Relaxed structures from a DFT study of the aqueous cleavage of the Si-O bond of Si(CH3)(OH)2-OSiH3 (a cluster model of a low-k organosilicate) by water (helped by acetic acid); 3 further explicit waters

They can include metastable forms and fragments. Learned potentials proposed many of the starting structures.

The reactants' complex (3 C, 20 H, 9 O and 2 Si atoms, singlet), relaxed in B3LYP-D4 in a continuum of water:
34
pbc="F F F"
C 1.301 3.256 -1.608
Si 0.398 2.039 -0.568
O 1.487 1.261 0.399
O -0.393 0.977 -1.549
O -0.723 2.763 0.388
Si -1.48 2.851 1.844
O 2.546 -1.154 -0.514
C -0.819 -2.503 2.669
C 0.191 -1.696 1.91
O 0.889 -2.4 1.039
O 0.345 -0.486 2.074
O 0.877 -1.155 -2.713
O -0.805 -2.89 -1.324
O -2.181 -0.674 -0.469
H 0.6 3.822 -2.24
H 1.858 3.969 -0.98
H 2.02 2.742 -2.266
H 1.079 -1.075 -3.657
H -1.113 0.41 -1.149
H -2.141 4.173 1.94
H -2.5 1.78 1.954
H -0.497 2.705 2.945
H 2.089 -1.238 -1.384
H 2.41 -0.211 -0.278
H -0.344 -3.4 3.094
H -1.595 -2.844 1.964
H -1.28 -1.901 3.46
H 1.551 -1.847 0.482
H 1.12 0.614 1.057
H 0.443 -0.309 -2.444
H -0.266 -3.021 -0.523
H -0.211 -2.383 -1.923
H -3.067 -0.642 -0.86
H -1.789 -1.532 -0.771

The products' complex (3 C, 20 H, 9 O and 2 Si atoms, singlet), relaxed in B3LYP-D4 in a continuum of water:
34
pbc="F F F"
C -0.332 -3.183 2.091
Si -0.13 -1.471 1.449
O -1.633 -0.909 1.051
O 0.619 -0.524 2.557
O -1.394 1.449 -0.18
Si -1.191 2.968 0.442
O 0.833 -1.376 0.096
C 3.203 2.863 -0.117
C 2.413 1.682 0.36
O 2.25 0.747 -0.557
O 1.959 1.586 1.5
O -0.456 -1.925 -2.204
O -0.606 0.782 -2.609
O -2.837 -2.361 -0.989
H -0.943 -3.186 3.008
H -0.835 -3.817 1.344
H 0.646 -3.631 2.326
H -0.159 -2.596 -2.837
H 1.11 0.261 2.205
H -1.134 2.829 1.915
H -2.334 3.846 0.08
H 0.058 3.582 -0.071
H 0.428 -1.644 -0.772
H 1.71 -0.041 -0.231
H 4.225 2.533 -0.365
H 2.752 3.261 -1.038
H 3.24 3.639 0.656
H -0.545 -0.203 -2.573
H -1.638 -0.009 0.626
H -1.351 -2.212 -1.88
H -2.519 -1.889 -0.183
H -1.274 0.971 -3.285
H -1.11 1.239 -1.12
H -3.028 -3.264 -0.695

An intermediate (3 C, 20 H, 9 O and 2 Si atoms, singlet), relaxed in B3LYP-D4 in a continuum of water:
34
pbc="F F F"
C 2.379 -0.161 -1.653
Si 0.63 -0.377 -1.037
O -0.533 -1.166 -1.949
O 0.332 -0.17 0.596
O 0.031 1.234 -1.479
Si 0.602 2.502 -2.359
O 0.412 -1.925 2.629
C -3.528 2.663 1.408
C -2.255 2.136 0.818
O -2.334 1.869 -0.476
O -1.221 1.957 1.461
O 1.109 -2.278 -0.558
O 2.84 -2.584 1.501
O -0.801 -3.618 0.823
H 2.797 0.792 -1.293
H 2.381 -0.125 -2.755
H 3.059 -0.967 -1.345
H -1.119 -0.552 -2.415
H -0.103 0.674 0.852
H -0.493 3.496 -2.471
H 1.01 2.072 -3.72
H 1.766 3.143 -1.697
H 0.142 -1.53 3.471
H 0.345 -1.207 1.945
H -3.798 3.605 0.905
H -4.342 1.946 1.221
H -3.413 2.832 2.485
H -1.439 1.582 -0.842
H 1.839 -2.362 0.113
H 0.352 -2.793 -0.169
H 3.499 -1.881 1.609
H 2.113 -2.354 2.124
H -0.545 -3.109 1.626
H -1.711 -3.345 0.629

An intermediate (3 C, 20 H, 9 O and 2 Si atoms, singlet), relaxed in B3LYP-D4 in a continuum of water:
34
pbc="F F F"
C -1.73 -1.444 0.484
Si -1.4 -0.438 -1.063
O -0.354 0.92 -0.961
O -1.966 -0.902 -2.588
O 0.098 -1.464 -1.435
Si 0.515 -2.209 -2.836
O -0.713 2.876 0.538
C 3.466 -0.687 1.794
C 2.441 -0.574 0.706
O 2.163 0.495 0.148
O 1.851 -1.702 0.392
O -2.882 1.917 1.542
O -2.805 0.633 -0.781
O 1.587 2.714 1.721
H -0.883 -1.336 1.182
H -1.795 -2.516 0.234
H -2.648 -1.151 1.011
H 0.591 0.693 -0.817
H -2.839 -0.549 -2.806
H 1.868 -2.793 -2.623
H -0.398 -3.323 -3.197
H 0.61 -1.276 -3.989
H 0.13 2.862 1.108
H -0.59 2.071 -0.143
H 3.909 0.291 2.013
H 4.25 -1.395 1.481
H 2.994 -1.1 2.699
H 1.134 -1.578 -0.347
H -1.519 2.592 1.096
H -2.765 1.29 2.273
H -2.894 1.359 -1.416
H -2.938 1.354 0.711
H 1.579 2.433 2.65
H 1.933 1.939 1.22
